aluminum nitride (AlN), Tc replacing Al (Tc_Al), charge -2, spin 2, about Cs symmetry, nucleus: Al with 4 N at 1.82 to 1.91 Å, 3.01 Å from the atom with the most spin, mean of 2 alike
functional: r²SCAN on HSE06 geometries
e²qQ/h of ²⁷Al: -5.54 MHz
atomic spin population (Voronoi partitioning): 0.024 electrons